[PBE0-D3(BJ) on r2SCAN+rVV10 geometries] amorphous SiO2 of ordinary density, built by bond switching, reaction Si-O + H2 → Si-H + H-O of one molecule with one Si-O bond, at one 1.64 Å bond picked for a low transition state, with the attacked Si bonded to 4 O, and the leaving O to 2 Si at an angle of 129° to the bond (remark: not checked against measurements; the glass is a bond-switching model): pre-reactive complex energy relative to the separated reactants (free molecule and empty glass) = -0.13 eV
[r2SCAN+rVV10] H adatom on bare InAs(110): adatom–In bond length (shortest) at the lowest-barrier diffusion transition state = 1.81 angstrom, h_TS of the easiest hop (zero at the clean surface's outermost atom) = 0.57 angstrom, Bader charge at the transition state for the most favourable hop = -0.27 e, abs(m_s) of the adatom from Hirshfeld partitioning, saddle point of the lowest-barrier hop = 0.08 μB